Simulation summary

When Zr3SeS5 in R3 ((0001) in-plane biaxial strain of +0.5%) is calculated with rVV10, the lowest zone-center optical phonon frequency (negative if imaginary) is 58.89 cm⁻¹. When Fe5Mn in F-43m (external pressure of 5 GPa) is calculated with CHGNet 0.3.0 (machine-learned potential), the lowest zone-center optical phonon frequency (negative if imaginary) is -92.94 cm⁻¹. We ran DFT (r2SCAN) on Al2ZnSe4 in I-42m ((110) in-plane biaxial strain of +2%) and found that its lowest zone-center optical phonon frequency (negative if imaginary) is 91.74 cm⁻¹. We ran DFT (PBEsol) on CaPdGa2Sn in I4mm (on the lattice of CaPdGa2Ge) and found that its lowest zone-center optical phonon frequency (negative if imaginary) is 63.45 cm⁻¹. We ran DFT (LDA) on ZrAs2O6F2 in P-3m1 (external pressure of 8 GPa) and found that its lowest zone-center optical phonon frequency (negative if imaginary) is -71.45 cm⁻¹. We ran DFT (PBEsol) on Al2TlIn2Sb5 in Imm2 (external pressure of 1.5 GPa) and found that its lowest zone-center optical phonon frequency (negative if imaginary) is 19.85 cm⁻¹. We ran HSE12s on Fe3Al in Fm-3m (remark: doubtful: the cells may be in different spin or electronic states, so their differences needn't come from the stated change) and found that its lowest zone-center optical phonon frequency (negative if imaginary) is -515.9 cm⁻¹. We ran DFT (PBEsol) on Zn6CdPd2 in P-62m and found that its lowest zone-center optical phonon frequency (negative if imaginary) is 27.20 cm⁻¹.